Task: estimate the PBEsol on rescaled r2SCAN geometries result for the substitutional Ag-Cl pair (both on Cu sites) in copper (Cu) [No. 225] (108-site supercell, 4.34 Å apart, on lattice sites 4.37 Å apart, sharing 2 host neighbours) (remark: the same calculation in r2SCAN missed its lab check on indium's pairs in Cu and Ag).
Answer: binding energy (positive for attraction) 0.008 eV